SrBa5S6 in C2/m was studied in r2SCAN + SOC, where its r2SCAN+SOC band gap equals 2.54 eV.